{"compound": "extra carbon atom in an interstitial position near the SiO2/SiC(1-100) boundary (4H polytype)", "system": "1.0 Å into the amorphous SiO2 from interface 2, bonded to 1 C + 1 O at charge +2, bonded to 1 C + 1 O + 1 Si at charge -2", "method": "hybrid DFT (HSE06)", "remark": "one site in one model; this method missed its lab check", "isotropic C-13 hyperfine coupling of the atom with the largest spin density, charge state -1 [MHz]": 65.6}